* K₂Li₂SnSe₄ (space group C2/m, monoclinic): r2SCAN+D3(BJ)-ATM E_f -1.15 eV/atom
* Tl₂In₂Br₅Cl (space group P1, triclinic): r2SCAN (remark: doubtful) average electron effective mass 0.45 m₀
* SrCuSbF (space group P4/nmm): HSE06 E_f -1.79 eV/atom
* MoSi₂C₃ (space group I-4m2, tetragonal): r2SCAN frequency of the lowest Γ-point optical mode (negative values denote imaginary frequencies) 177.9 1/cm
* RbMgSbCl₆ (space group P312, trigonal): PET-OMAD-S (machine-learned potential) (remark: without LO-TO splitting) maximum zone-center phonon frequency (no LO-TO splitting) 293 1/cm
* CdPSeTe₂ (space group C2/m, monoclinic): PBEsol+D3(BJ) E_f -0.08 eV/atom
* VZrCN (space group R-3m, rhombohedral): PBEsol mean atomic volume 10.4 Å³/atom
* Cu₂MoBr₆ (space group R-3, rhombohedral): LDA calculated Eg 0.00 eV
* LaMnFePb2 (space group I-4m2): PET-OMat-S (machine-learned potential) (remark: not the ground state) E_f 0.08 eV/atom
* RuPSe (space group P2₁/c, monoclinic): rev-vdW-DF2 mean atomic volume 16.7 Å³/atom
* KRbAg₂O₄ (space group Amm2, orthorhombic), external pressure of 10 GPa: CHGNet 0.3.0 (machine-learned potential) mean atomic volume 15.1 Å³/atom
* stannite Cu₂CdSiTe₄ (space group I-42m, tetragonal), +1.5% biaxial strain in (001), no Poisson relaxation: PBEsol (remark: without LO-TO splitting) maximum zone-center phonon frequency (no LO-TO splitting) 335 1/cm